GLLB-SC run on tetragonal zirconium oxide (ZrO2) (space group P42/nmc, no. 137), +1.12% shear, axes [110] and [001] (remark: doubtful) finished: hole conductivity effective mass (directional harmonic mean) = 1.632 m₀
r2SCAN meta-GGA run on orthorhombic Ag2CuSn (space group Pmm2, no. 25) (remark: doubtful: the k-mesh, or the interpolation on it, may be too coarse) finished: D(E) averaged from about 0.2 eV below to about 0.2 eV above E_F = 0.260 states/eV per atom